DFT (r2SCAN) gives Si0.54P0.29Ba0.17O1.98 glass (remark: a learned potential made the glass) a static dielectric constant of 5.831. DFT (r2SCAN) gives amorphous Zn51Ga25Al12In12 oxide (remark: a learned potential made the glass) a static dielectric constant of 12.415. DFT (r2SCAN) gives arsenic-selenium glass (30 at.% As and 70 at.% Se) (remark: a learned potential made the glass) a static dielectric constant of 9.502. DFT (r2SCAN) predicts that Nb0.63Al0.37O2.13 glass (remark: a learned potential made the glass) has a static dielectric constant of 17.519. DFT (r2SCAN) gives silicon boron zirconium calcium oxynitride glass (Si0.51B0.25Zr0.17Ca0.07O1.182N0.415) (remark: a learned potential made the glass) a static dielectric constant of 7.384. DFT (r2SCAN) predicts that Te0.29Ge0.27As0.25Se0.19 glass (remark: a learned potential made the glass) has a static dielectric constant of 19.120. DFT (r2SCAN) predicts that B0.6Al0.27Ge0.08P0.05O1.59 glass (remark: a learned potential made the glass) has a static dielectric constant of 4.767. DFT (r2SCAN) gives InAlOx glass (In:Al = 60:40) (remark: a learned potential made the glass) a static dielectric constant of 12.599. DFT (r2SCAN) gives silicon lanthanum oxynitride glass (Si0.76La0.24O0.788N0.728) (remark: a learned potential made the glass) a static dielectric constant of 11.029. DFT (r2SCAN) predicts that La0.76Ti0.24Ox glass (remark: a learned potential made the glass) has a static dielectric constant of 23.268. DFT (r2SCAN) gives Ta0.74Zr0.21Si0.05O2.37 glass (remark: a learned potential made the glass) a static dielectric constant of 17.122. DFT (r2SCAN) gives Al0.88Nb0.07Ti0.05Ox glass (remark: a learned potential made the glass) a static dielectric constant of 9.686. DFT (r2SCAN) gives Al0.56Si0.31Ti0.13O1.72 glass (remark: a learned potential made the glass) a static dielectric constant of 7.469. DFT (r2SCAN) predicts that Ta0.45Nb0.31Hf0.18Al0.06O2.35 glass (remark: a learned potential made the glass) has a static dielectric constant of 19.351. DFT (r2SCAN) gives Te0.28Ge0.25Si0.25Se0.22 glass (remark: a learned potential made the glass) a static dielectric constant of 13.111. DFT (r2SCAN) predicts that SiCNH glass (atomic ratio Si:C:N:H = 44:20:12:24, 2.240 g/cm3) (remark: a learned potential made the glass) has a static dielectric constant of 8.803.